Calculated properties

Q: What does HSE06 give for a (100)-oriented WMo2Al8 surface (space group C2/m) (film thickness 13.5 Å)?
A: The work function is 4.0 eV.